crystal	case	theory	remark	energy of the final state relative to the neutral dangling bond alone and H2O in the gas [eV]
near-interface trivalent silicon (two Si back bonds, one O back bond), HfSiO$_{4}$ on Si(001)	0.6 Å into the Si from interface 2, the lower (001) face of Si against HfSiO4, total charge 0, reaction: Si• + H2O → Si-OH + H	r2SCAN meta-GGA	one path at one site in one model; the bonds that change differ from those named; the released atom ends up bonded, not free; the products have a lower arrangement; not checked against measurements	-0.54